First-principles data

Within r2SCAN meta-GGA, Be₂₆NiSe₂₇ [F4̄3m] is found to have a formation energy per atom of -0.90 eV atom⁻¹.
PbMg8Cd23Se32 [P-42m] was studied in HSEsol, where its formation energy per atom equals -0.88 eV atom⁻¹.
CaGaP [Pnma] was studied in r2SCAN meta-GGA, where its formation energy per atom equals -0.94 eV atom⁻¹.
Zr₁₅Fe₁₆Co₁₆ [Imm2] (non-spin-polarized) was studied in r2SCAN meta-GGA, where its formation energy per atom equals 0.09 eV atom⁻¹.
Within r2SCAN meta-GGA, K₂ZnGeS₄ [I4̄] is found to have a formation energy per atom of -1.05 eV atom⁻¹.
Cu₂AlBS₄ [I4̄] was studied in r2SCAN meta-GGA, where its formation energy per atom equals -0.70 eV atom⁻¹.
Within r2SCAN+U, NiTeO₃ [Pnma] is found to have a formation energy per atom of -1.18 eV atom⁻¹.
Sc₃₁AsO₆₄ [Cm] was studied in r2SCAN meta-GGA, where its formation energy per atom equals -3.06 eV atom⁻¹.
Within r2SCAN meta-GGA, MnPd₂Al₄ [R3̄m] is found to have a formation energy per atom of -0.64 eV atom⁻¹.
Within r2SCAN+U, MgV₂O₄ [I4₁/a] is found to have a formation energy per atom of -2.70 eV atom⁻¹.
ZnBe₃Te₄ [P4̄3m] was studied in r2SCAN+rVV10, where its formation energy per atom equals -0.46 eV atom⁻¹.
Mg₇Hg₈CdO₁₆ [C2/m] was studied in B3LYP, where its formation energy per atom equals -1.49 eV atom⁻¹.
Within r2SCAN meta-GGA, Ag2Ga [P-62m] is found to have a formation energy per atom of -0.01 eV atom⁻¹.
Within r2SCANh, LiAg₁₅Al₁₆Se₈S₂₄ [P1] is found to have a formation energy per atom of -0.94 eV atom⁻¹.
Within r2SCAN meta-GGA, TiTa₂C₂ [C2/c] is found to have a formation energy per atom of -0.73 eV atom⁻¹.
LaCuOS [P4/nmm] was studied in r2SCAN meta-GGA, where its formation energy per atom equals -2.28 eV atom⁻¹.
AuPS₄ [P1̄] was studied in r2SCAN+rVV10, where its formation energy per atom equals -0.18 eV atom⁻¹.
NaV4O9 [Pc] was studied in r2SCAN+U, where its formation energy per atom equals -2.40 eV atom⁻¹.
Within r2SCAN+rVV10, Ba2BiInSe5 [Cmc21] is found to have a formation energy per atom of -1.45 eV atom⁻¹.
CsHgTl3 [I4mm] was studied in r2SCAN meta-GGA, where its formation energy per atom equals -0.15 eV atom⁻¹.
Within HSE06 hybrid DFT, PbSb2O6-type SrSb₂O₆ is found to have a formation energy per atom of -1.93 eV atom⁻¹.
Li₂CaSiSe₄ [I4̄2m] was studied in r2SCAN+rVV10, where its formation energy per atom equals -1.32 eV atom⁻¹.
Within r2SCAN meta-GGA, InMoO4 [Cmmm] is found to have a formation energy per atom of -1.96 eV atom⁻¹.
Within r2SCAN meta-GGA, Nb3Ga2 [P4/mbm] (no spin) is found to have a formation energy per atom of -0.45 eV atom⁻¹.